B2H6 adsorbed on fluorinated bixbyite In2O3(111), with 3.4 bridging F per nm², coverage 0.56 per nm², reacted: split into B2H5 (on O) and H (on O), 1 B-H bond opened by rev-vdW-DF2//r2SCAN+rVV10 (remark: not checked against measurements; electrons probably enter the slab's conduction band, so it's sensitive to the cell and method; other products may be lower) → reactive adsorption energy from the gas (negative if exothermic) -1.70 eV
Br2 precursor or reactant on an unpassivated monoclinic ZrO2(-111) surface, coverage 0.75 per nm², reacted: split into Br (on Zr) and Br (on O and Zr), 1 Br-Br bond opened by RPBE-D3//r2SCAN+rVV10 (remark: not checked against measurements; other products may be lower) → reactive adsorption energy from the gas (negative if exothermic) -0.60 eV
WF6 adsorbed on bare 4H-SiC(11-20), coverage 0.93 per nm², reacted: split into WF4 (on C and Si) and 2 × F (on Si), 2 W-F bonds opened by rev-vdW-DF2//r2SCAN+rVV10 (remark: the same calculation in r2SCAN+rVV10 missed its lab check; other products may be lower) → reactive adsorption energy from the gas (negative if exothermic) -3.91 eV
adsorbed HBr on β-Si3N4(10-10) with surface densities of 4.5 nm⁻² NH2 and 4.5 nm⁻² NH, coverage 0.76 per nm², reacted: split into Br (unbound) and H (on N), 1 Br-H bond opened by r2SCAN+rVV10 (remark: not checked against measurements; other products may be lower) → reactive adsorption energy from the gas (negative if exothermic) -1.77 eV
RuO4 adsorbed on Si(100)-(2×1), with one NH2 and one H on each dimer, and every NH2 on the same side of the row, coverage 0.85 per nm², reacted: split into RuO (on Si) and 3 × O (on Si), 3 Ru-O bonds opened by RPBE-D3//r2SCAN+rVV10 (remark: not checked against measurements; other products may be lower) → reactive adsorption energy from the gas (negative if exothermic) -6.21 eV
ZnEt2 adsorbed on Ge(111), with one Cl on each top Ge atom, coverage 0.80 per nm², reacted: split into ZnC2H5Cl (with Cl from the surface, unbound) and C2H5 (on Ge), 1 Zn-C bond opened by HSE06-D3//r2SCAN+rVV10 (remark: not checked against measurements; other products may be lower) → reactive adsorption energy from the gas (negative if exothermic) -1.60 eV
BCl3* on rutile GeO2(110) fluorinated with 5.6 on-top and 5.6 bridging F per nm², coverage 0.93 per nm², reacted: split into BFCl2 (with F from the surface, unbound) and Cl (on Ge), 1 B-Cl bond opened by ωB97M-V//r2SCAN+rVV10 (remark: not checked against measurements; depends on the slab's thickness; other products may be lower) → reactive adsorption energy from the gas (negative if exothermic) -0.89 eV
WCl5 adsorbed on fluorinated β-Ga2O3(010), with 2.9 terminal F and 8.7 bridging F per nm², coverage 0.73 per nm², reacted: split into WCl4 (on F and Ga) and Cl (on Ga), 1 W-Cl bond opened by ωB97M-V//r2SCAN+rVV10 (remark: not checked against measurements; the surface is metastable, as it has a lower form; other products may be lower) → reactive adsorption energy from the gas (negative if exothermic) -2.63 eV